Computed values

Compound  Case  Functional  Remark  Result
clean cobalt (0001) surface  ordered monolayer of the sulfonic acid C12H26O3S (R-SO3H → RSO3* + ½ H2, R = dodecyl), grafting density 3.17 molecules/nm², 1 per simulation cell  rev-vdW-DF2  not checked against measurements  reaction energy per molecule (from the uncoated surface and the gas, negative if favourable) -2.15 eV; reaction energy per area (from the uncoated surface and the gas, negative if favourable) -6.8 eV/nm²; work function of the uncoated surface 5.23 eV
clean monoclinic HfO2(-111)  ordered monolayer of the amine C6H7N (R-NH2 → RNH2*, R = phenyl), grafting density 4.58 molecules/nm², 2 per simulation cell  r2SCAN+rVV10 on rev-vdW-DF2 geometries  not checked against measurements; protons moved, so the layer isn't quite the equation's product  reaction energy per molecule (from the uncoated surface and the gas, negative if favourable) -1.38 eV
adsorbate-free α-Al2O3(0001)  ordered monolayer of the carboxylic acid C13H23F3O2 (R-COOH → RCOO* + H*, R = 12,12,12-trifluorododecyl, H* on a surface anion), grafting density 2.56 molecules/nm², 1 per simulation cell  optB88-vdW on rev-vdW-DF2 geometries  not checked against measurements  reaction energy per molecule (from the uncoated surface and the gas, negative if favourable) -3.65 eV
clean ruthenium (0001) surface  ordered monolayer of the sulfonic acid C8H18O3S (R-SO3H → RSO3* + ½ H2, R = octyl), grafting density 3.17 molecules/nm², 1 per simulation cell  r2SCAN+rVV10 on rev-vdW-DF2 geometries  not checked against measurements  reaction energy per molecule (from the uncoated surface and the gas, negative if favourable) -2.57 eV; work function of the uncoated surface 5.17 eV
bare (100) surface of TiN  ordered monolayer of the phosphonic acid C10H6F17O3P (R-PO(OH)2 → RPO3* + H2, R = 1H,1H,2H,2H-perfluorodecyl), grafting density 2.8 molecules/nm², 1 per simulation cell  r2SCAN+rVV10 on rev-vdW-DF2 geometries  not checked against measurements  reaction energy per molecule (from the uncoated surface and the gas, negative if favourable) -4.27 eV; work function of the uncoated surface 2.80 eV
clean copper (111) surface  ordered monolayer of the carboxylic acid C12H22O2 (R-COOH → RCOO* + ½ H2, R = undec-10-enyl), grafting density 5.21 molecules/nm², 2 per simulation cell  optB88-vdW on rev-vdW-DF2 geometries  not checked against measurements  reaction energy per molecule (from the uncoated surface and the gas, negative if favourable) -1.90 eV
clean tungsten (110) surface  ordered monolayer of the thiol C2H6S (R-SH → RS* + ½ H2, R = ethyl), grafting density 4.72 molecules/nm², 1 per simulation cell  r2SCAN+rVV10 on rev-vdW-DF2 geometries  not checked against measurements  reaction energy per molecule (from the uncoated surface and the gas, negative if favourable) -2.68 eV; work function of the uncoated surface 5.02 eV
clean silver (111) surface  ordered monolayer of the thiol C2H6S (R-SH → RS* + ½ H2, R = ethyl), grafting density 5.56 molecules/nm², 2 per simulation cell  BEEF-vdW on rev-vdW-DF2 geometries  not checked against measurements; without the metal adatoms that real thiolates bind  reaction energy per molecule (from the uncoated surface and the gas, negative if favourable) -0.30 eV
clean molybdenum (110) surface  ordered monolayer of the alkyne C14H26 (R-C≡CH → RCC* + ½ H2, R = dodecyl), grafting density 4.77 molecules/nm², 1 per simulation cell  rev-vdW-DF2  not checked against measurements  reaction energy per molecule (from the uncoated surface and the gas, negative if favourable) -4.30 eV; reaction energy per area (from the uncoated surface and the gas, negative if favourable) -20.5 eV/nm²; work function of the uncoated surface 4.83 eV
pristine anatase TiO2(101)  ordered monolayer of the thiol C2H6S (R-SH → RS* + H*, R = ethyl, H* on a surface anion), grafting density 2.58 molecules/nm², 1 per simulation cell  optB88-vdW on rev-vdW-DF2 geometries  not checked against measurements; protons moved, so the layer isn't quite the equation's product  reaction energy per molecule (from the uncoated surface and the gas, negative if favourable) -1.08 eV
α-quartz SiO2(0001) slab with a geminal hydroxyl coverage of 9.7 OH/nm²  ordered monolayer of the aminosilane C12H29NSi (O-H* + R-SiMe2(NMe2) → O-SiMe2R* + HNMe2, R = octyl), grafting density 1.95 molecules/nm², 2 per simulation cell  rev-vdW-DF2  not checked against measurements  reaction energy per molecule (from the uncoated surface and the gas, negative if favourable) -1.00 eV; reaction energy per area (from the uncoated surface and the gas, negative if favourable) -1.9 eV/nm²
clean monoclinic ZrO2(-111)  ordered monolayer of the sulfonic acid C18H38O3S (R-SO3H → RSO3* + H*, R = octadecyl, H* on a surface anion), grafting density 2.25 molecules/nm², 1 per simulation cell  BEEF-vdW on rev-vdW-DF2 geometries  not checked against measurements  reaction energy per molecule (from the uncoated surface and the gas, negative if favourable) -3.68 eV
clean monoclinic WO3(001)  ordered monolayer of the carboxylic acid C19H38O2 (R-COOH → RCOO* + H*, R = octadecyl, H* on a surface anion), grafting density 3.69 molecules/nm², 2 per simulation cell  r2SCAN+rVV10 on rev-vdW-DF2 geometries  not checked against measurements; protons moved, so the layer isn't quite the equation's product  reaction energy per molecule (from the uncoated surface and the gas, negative if favourable) -2.85 eV
clean platinum (111) surface  ordered monolayer of the thiol C8H18S (R-SH → RS* + ½ H2, R = octyl), grafting density 5 molecules/nm², 1 per simulation cell  rev-vdW-DF2  not checked against measurements  reaction energy per molecule (from the uncoated surface and the gas, negative if favourable) -2.00 eV; reaction energy per area (from the uncoated surface and the gas, negative if favourable) -10.0 eV/nm²; work function of the uncoated surface 5.99 eV